Simulation summary

| Compound | Space group | Case | Functional | Remark | A_iso(¹⁹⁷Au) [MHz] | ¹⁹⁷Au hyperfine anisotropy parameter (A_∥ − a_iso)/2 [MHz] |
|---|---|---|---|---|---|---|
| Si | - | point defect Au_Si, charge 0, spin 1/2, about C1 symmetry, nucleus: Au with 4 Si at 2.38 to 2.44 Å, part of the defect, 2.44 Å from the atom with the most spin | DFT-HSE06 | transition-metal guests' couplings missed their lab check; not the lowest state that a search found; the ground state is unsure; the orbital term is left out, and may be large | -43.4 | -18.6 |
| monoclinic HfO₂ | P2₁/c, monoclinic | point defect Au_Hf, charge 0, spin 1/2, about C1 symmetry, nucleus: Au with 4 O at 1.94 to 2.01 Å, part of the defect, 3.01 Å from the atom with the most spin | PBEsol on HSE06 geometries | transition-metal guests' couplings missed their lab check; this charge is never the stable one | 12.7 | 0.79 |
| alpha-quartz SiO2 | P3221 | interstitial Au, charge +2, spin 1/2, about C2 symmetry, nucleus: Au with 2 O at 2.04 Å, part of the defect and with the most spin | DD-PBE0 on HSE06 geometries | transition-metal guests' couplings missed their lab check; the orbital term is left out, and may be large | 338 | 26.9 |